Relaxed structures from a DFT study of the reaction O-Ni(dmap)* + H2O → O-Ni(OH)* + Hdmap (co-reactant's ligand exchange; following O-H* + Ni(dmap)2 → O-Ni(dmap)* + Hdmap; the grafted Ni is bonded to one O of the surface; dmap = 1-dimethylamino-2-propoxo) on α-cristobalite SiO2(101) with 4.9 single silanols per nm²

They can include metastable forms and reference structures, such as a clean host or a free molecule. Learned potentials proposed many of the starting structures, and made any amorphous part.

A slab (H16NiO65Si32), relaxed in r2SCAN+rVV10 with the first 40 atoms held:
114
Lattice="12.8567 0 0 -2.0524 12.6918 0 0 0 27.5" pbc="T T F"
H 7.08 2.814 6
H 3.353 5.987 6
H -0.375 9.16 6
H 8.755 12.333 6
H 1.73 0.184 6.474
H 10.859 3.357 6.474
H 7.132 6.53 6.474
H 3.405 9.703 6.474
O 5.86 1.102 7.332
O 2.133 4.275 7.332
O 11.262 7.448 7.332
O 7.535 10.621 7.332
Si 6.589 2.542 7.355
Si 2.862 5.715 7.355
Si -0.866 8.888 7.355
Si 8.264 12.061 7.355
Si 2.254 0.294 7.843
O 9.266 0.518 7.774
Si 11.383 3.467 7.843
O 5.539 3.691 7.774
Si 7.656 6.64 7.843
O 1.812 6.864 7.774
Si 3.929 9.813 7.843
O 10.942 10.037 7.774
O 0 2.816 7.898
O 9.129 5.989 7.898
O 5.402 9.162 7.898
O 1.675 12.335 7.898
Si 5.232 0.017 8.345
O 2.383 1.84 8.29
Si 1.505 3.19 8.345
O 11.512 5.013 8.29
Si 10.634 6.363 8.345
O 7.785 8.186 8.29
Si 6.907 9.536 8.345
O 4.058 11.358 8.29
O 7.806 2.577 8.414
O 4.078 5.75 8.414
O 0.351 8.923 8.414
O 9.48 12.096 8.414
Si 5.378 4.894 8.849
Si 9.102 1.717 8.852
O 10.408 2.67 8.865
O 6.681 5.847 8.866
Si 1.648 8.066 8.857
O 2.954 9.017 8.864
Si 10.779 11.241 8.852
O -0.772 12.192 8.864
O 5.26 0.655 9.828
O 1.559 3.814 9.83
O 10.648 6.99 9.833
O 6.948 10.158 9.83
O 8.879 1.133 10.341
O 5.181 4.321 10.347
O 1.436 7.511 10.36
O 10.572 10.7 10.357
O 0.116 2.11 11.21
O 1.856 11.593 11.236
Si 4.649 0.335 11.279
Si 0.884 3.53 11.262
O 9.263 5.304 11.287
Si 10.026 6.733 11.301
O 5.503 8.494 11.268
Si 6.313 9.898 11.284
O -0.134 4.725 11.608
O 5.295 11.106 11.623
O 3.587 1.501 11.671
O 9.011 7.93 11.672
Si 9.422 1.306 11.858
Si 5.706 4.509 11.867
Si 1.948 7.655 11.892
Si -1.757 10.865 11.878
O 10.896 0.667 11.99
O 3.429 7.032 12.035
O -0.284 10.229 12.021
O 7.168 3.87 12.061
O 9.549 2.865 12.256
O 5.798 6.058 12.299
O -1.627 12.42 12.334
O 5.814 0.395 12.393
Si 12.408 1.096 12.353
O 2.057 3.528 12.392
Si 8.707 4.24 12.382
O 11.216 6.735 12.395
Si 4.958 7.435 12.371
O 2.06 9.201 12.359
O 7.473 9.899 12.404
Si 1.248 10.6 12.381
Si 3.403 2.71 12.709
O 8.416 0.513 12.848
O 4.663 3.695 12.812
Si -0.345 5.844 12.765
O 0.939 6.825 12.845
Si 8.812 9.077 12.808
O 10.078 10.08 12.845
Si 5.083 12.226 12.772
O 12.537 1.868 13.77
O 1.424 11.335 13.808
O 8.805 4.859 13.875
O 5.187 8.026 13.866
H 5.019 8.958 14.039
O 3.198 1.964 14.191
H -0.51 4.133 14.185
O -0.643 5.09 14.174
H 9.678 5.073 14.223
O 4.83 11.488 14.202
O 8.68 8.457 14.293
Ni 2.686 0.048 14.542
H 0.217 1.435 14.486
H 7.905 7.92 14.477
H 3.905 11.461 14.471
H 2.674 2.434 14.854
O 1.345 0.778 15.499
H 0.968 0.203 16.172

A slab (H16NiO65Si32), relaxed in r2SCAN+rVV10 with the first 40 atoms held:
114
Lattice="12.8567 0 0 -2.0524 12.6918 0 0 0 27.5" pbc="T T F"
H 7.08 2.814 6
H 3.353 5.987 6
H -0.375 9.16 6
H 8.755 12.333 6
H 1.73 0.184 6.474
H 10.859 3.357 6.474
H 7.132 6.53 6.474
H 3.405 9.703 6.474
O 5.86 1.102 7.332
O 2.133 4.275 7.332
O 11.262 7.448 7.332
O 7.535 10.621 7.332
Si 6.589 2.542 7.355
Si 2.862 5.715 7.355
Si -0.866 8.888 7.355
Si 8.264 12.061 7.355
Si 2.254 0.294 7.843
O 9.266 0.518 7.774
Si 11.383 3.467 7.843
O 5.539 3.691 7.774
Si 7.656 6.64 7.843
O 1.812 6.864 7.774
Si 3.929 9.813 7.843
O 10.942 10.037 7.774
O 0 2.816 7.898
O 9.129 5.989 7.898
O 5.402 9.162 7.898
O 1.675 12.335 7.898
Si 5.232 0.017 8.345
O 2.383 1.84 8.29
Si 1.505 3.19 8.345
O 11.512 5.013 8.29
Si 10.634 6.363 8.345
O 7.785 8.186 8.29
Si 6.907 9.536 8.345
O 4.058 11.358 8.29
O 7.806 2.577 8.414
O 4.078 5.75 8.414
O 0.351 8.923 8.414
O 9.48 12.096 8.414
Si 5.381 4.899 8.836
Si 1.648 8.059 8.843
Si 9.101 1.718 8.854
O 10.407 2.67 8.864
O 6.681 5.852 8.863
O 2.948 9.019 8.863
Si 10.785 11.238 8.864
O -0.778 12.204 8.856
O 5.287 0.636 9.845
O 1.502 3.792 9.848
O 10.631 6.998 9.831
O 6.912 10.204 9.812
O 8.862 1.155 10.348
O 5.186 4.33 10.327
O 1.453 7.379 10.293
O 10.669 10.678 10.375
Si 4.506 0.456 11.235
O 1.601 11.782 11.21
O -0.067 2.223 11.287
Si 0.795 3.588 11.283
O 9.182 5.39 11.314
Si 9.966 6.809 11.289
O 5.367 8.654 11.261
Si 6.226 10.027 11.256
O 3.613 1.778 11.505
O 5.224 11.272 11.545
O -0.171 4.842 11.605
O 8.97 8.036 11.608
Si 5.68 4.627 11.835
Si 1.947 7.69 11.8
Si 9.31 1.372 11.889
Si -1.763 10.924 11.931
O 2.049 9.276 11.981
O 10.758 0.703 12.12
O 7.104 3.93 12.102
O 3.41 7.073 12.086
O 9.48 2.938 12.25
O 5.837 6.198 12.152
Si 4.941 7.527 12.345
O -0.299 10.345 12.292
O -1.725 12.502 12.274
Si 12.292 1.142 12.404
O 1.945 3.566 12.438
Si 8.642 4.315 12.403
O 11.144 6.803 12.404
O 7.388 9.998 12.374
Si 1.295 10.65 12.373
O 5.543 0.387 12.524
Si 3.377 2.877 12.674
Si -0.364 5.981 12.737
O 8.191 0.672 12.84
O 4.562 3.949 12.783
O 0.896 6.988 12.815
Si 8.731 9.165 12.764
O 10.003 10.153 12.836
Si 4.939 12.286 12.779
O 5.246 8.063 13.849
O 1.943 11.09 13.774
O 12.523 1.759 13.885
O 8.741 4.91 13.904
Ni 3.902 0.195 14.028
O 3.425 2.099 14.131
H 12.202 2.646 14.075
H 5.059 8.982 14.07
O -0.565 5.198 14.157
H 9.575 5.276 14.212
O 8.558 8.489 14.22
O 4.743 11.462 14.158
H 3.81 11.187 14.273
H 7.705 8.085 14.409
H 2.595 1.885 14.605
H -0.205 5.6 14.95
O 2.564 0.105 15.179
H 0.226 11.881 15.259

A slab (H16NiO65Si32, net moment 2 μB), relaxed in r2SCAN+rVV10 with the first 40 atoms held:
114
Lattice="12.8567 0 0 -2.0524 12.6918 0 0 0 27.5" pbc="T T F"
H 7.08 2.814 6
H 3.353 5.987 6
H -0.375 9.16 6
H 8.755 12.333 6
H 1.73 0.184 6.474
H 10.859 3.357 6.474
H 7.132 6.53 6.474
H 3.405 9.703 6.474
O 5.86 1.102 7.332
O 2.133 4.275 7.332
O 11.262 7.448 7.332
O 7.535 10.621 7.332
Si 6.589 2.542 7.355
Si 2.862 5.715 7.355
Si -0.866 8.888 7.355
Si 8.264 12.061 7.355
Si 2.254 0.294 7.843
O 9.266 0.518 7.774
Si 11.383 3.467 7.843
O 5.539 3.691 7.774
Si 7.656 6.64 7.843
O 1.812 6.864 7.774
Si 3.929 9.813 7.843
O 10.942 10.037 7.774
O 0 2.816 7.898
O 9.129 5.989 7.898
O 5.402 9.162 7.898
O 1.675 12.335 7.898
Si 5.232 0.017 8.345
O 2.383 1.84 8.29
Si 1.505 3.19 8.345
O 11.512 5.013 8.29
Si 10.634 6.363 8.345
O 7.785 8.186 8.29
Si 6.907 9.536 8.345
O 4.058 11.358 8.29
O 7.806 2.577 8.414
O 4.078 5.75 8.414
O 0.351 8.923 8.414
O 9.48 12.096 8.414
Si 5.378 4.893 8.848
Si 9.101 1.717 8.852
O 10.408 2.669 8.866
O 6.682 5.846 8.866
Si 1.65 8.068 8.853
O 2.956 9.017 8.863
Si 10.778 11.239 8.853
O -0.774 12.194 8.863
O 5.269 0.659 9.823
O 1.537 3.805 9.839
O 10.654 6.981 9.838
O 6.955 10.167 9.825
O 8.871 1.139 10.342
O 5.172 4.323 10.345
O 1.451 7.514 10.358
O 10.576 10.679 10.352
O 1.833 11.622 11.226
Si 4.643 0.354 11.272
O 0.117 2.119 11.275
Si 0.9 3.531 11.292
O 9.283 5.276 11.289
Si 10.028 6.714 11.301
O 5.531 8.486 11.254
Si 6.324 9.899 11.279
O 3.602 1.538 11.644
O 5.296 11.094 11.622
O -0.119 4.728 11.659
O 9.005 7.901 11.675
Si 9.419 1.288 11.857
Si 5.708 4.501 11.861
Si 1.985 7.699 11.876
Si -1.742 10.835 11.871
O 10.892 0.643 11.968
O 7.169 3.845 12.023
O 3.452 7.049 12.038
O -0.266 10.208 12.008
O 9.553 2.844 12.281
O 5.822 6.052 12.289
O 2.105 9.242 12.328
O -1.631 12.39 12.32
O 5.815 0.395 12.384
Si 12.403 1.054 12.365
O 2.076 3.537 12.411
Si 8.699 4.217 12.374
O 11.215 6.715 12.406
Si 4.989 7.432 12.362
O 7.489 9.9 12.394
Si 1.255 10.626 12.385
Si 3.419 2.705 12.733
O 8.414 0.495 12.848
O 4.671 3.708 12.822
Si -0.301 5.892 12.765
O 0.962 6.891 12.843
Si 8.815 9.06 12.803
O 10.102 10.034 12.837
Si 5.073 12.217 12.768
O 1.416 11.329 13.812
O 12.552 1.657 13.861
O 8.751 4.842 13.868
O 5.234 8.029 13.855
H 12.269 2.558 14.043
H 5.03 8.956 14.027
O 3.255 1.92 14.173
O -0.513 5.128 14.196
H 9.593 5.157 14.208
O 4.81 11.475 14.194
O 8.656 8.435 14.285
H 3.88 11.45 14.449
H 7.819 8.001 14.476
Ni 0.829 12.682 14.825
H 2.856 2.344 14.949
H -0.182 5.558 14.986
O 2.262 0.907 16.215
H 1.884 0.426 16.955

A slab (H16NiO65Si32, net moment 2 μB), relaxed in r2SCAN+rVV10 with the first 40 atoms held:
114
Lattice="12.8567 0 0 -2.0524 12.6918 0 0 0 27.5" pbc="T T F"
H 7.08 2.814 6
H 3.353 5.987 6
H -0.375 9.16 6
H 8.755 12.333 6
H 1.73 0.184 6.474
H 10.859 3.357 6.474
H 7.132 6.53 6.474
H 3.405 9.703 6.474
O 5.86 1.102 7.332
O 2.133 4.275 7.332
O 11.262 7.448 7.332
O 7.535 10.621 7.332
Si 6.589 2.542 7.355
Si 2.862 5.715 7.355
Si -0.866 8.888 7.355
Si 8.264 12.061 7.355
Si 2.254 0.294 7.843
O 9.266 0.518 7.774
Si 11.383 3.467 7.843
O 5.539 3.691 7.774
Si 7.656 6.64 7.843
O 1.812 6.864 7.774
Si 3.929 9.813 7.843
O 10.942 10.037 7.774
O 0 2.816 7.898
O 9.129 5.989 7.898
O 5.402 9.162 7.898
O 1.675 12.335 7.898
Si 5.232 0.017 8.345
O 2.383 1.84 8.29
Si 1.505 3.19 8.345
O 11.512 5.013 8.29
Si 10.634 6.363 8.345
O 7.785 8.186 8.29
Si 6.907 9.536 8.345
O 4.058 11.358 8.29
O 7.806 2.577 8.414
O 4.078 5.75 8.414
O 0.351 8.923 8.414
O 9.48 12.096 8.414
Si 5.378 4.894 8.849
Si 9.102 1.717 8.852
O 10.408 2.67 8.865
O 6.681 5.847 8.866
Si 1.648 8.066 8.857
O 2.955 9.016 8.864
Si 10.779 11.242 8.852
O -0.772 12.193 8.864
O 5.261 0.658 9.826
O 1.559 3.815 9.83
O 10.647 6.988 9.834
O 6.947 10.157 9.83
O 8.88 1.132 10.341
O 5.179 4.32 10.348
O 1.436 7.515 10.362
O 10.573 10.704 10.359
O 0.116 2.11 11.207
O 1.864 11.583 11.222
Si 4.648 0.329 11.274
Si 0.885 3.529 11.261
O 9.261 5.302 11.289
Si 10.026 6.731 11.302
O 5.512 8.485 11.271
Si 6.315 9.894 11.286
O -0.132 4.724 11.609
O 5.294 11.098 11.625
O 3.579 1.486 11.668
O 9.013 7.93 11.674
Si 9.421 1.304 11.858
Si 5.702 4.5 11.869
Si 1.949 7.658 11.893
Si -1.754 10.868 11.879
O 10.896 0.667 11.992
O 3.429 7.034 12.036
O -0.279 10.236 12.021
O 7.166 3.865 12.058
O 9.547 2.863 12.257
O 5.792 6.047 12.307
O -1.627 12.423 12.342
O 5.816 0.394 12.387
Si 12.408 1.099 12.352
O 2.059 3.523 12.389
Si 8.704 4.238 12.382
O 11.216 6.732 12.397
Si 4.959 7.429 12.373
O 2.062 9.202 12.365
O 7.477 9.901 12.404
Si 1.255 10.605 12.38
Si 3.399 2.694 12.708
O 8.416 0.508 12.847
O 4.662 3.676 12.811
Si -0.343 5.843 12.766
O 0.939 6.826 12.846
Si 8.816 9.078 12.809
O 10.083 10.08 12.846
Si 5.081 12.223 12.77
O 12.535 1.88 13.766
O 1.429 11.35 13.797
O 8.798 4.856 13.875
O 5.191 8.022 13.868
H 5.014 8.953 14.04
O 3.177 1.942 14.184
H -0.51 4.131 14.182
O -0.637 5.09 14.176
H 9.67 5.077 14.223
O 4.823 11.491 14.202
O 8.681 8.46 14.294
H 0.205 1.453 14.491
H 7.896 7.936 14.48
H 3.893 11.457 14.455
Ni 2.644 0.001 14.616
H 2.682 2.438 14.849
O 1.288 0.753 15.539
H 0.817 0.177 16.149
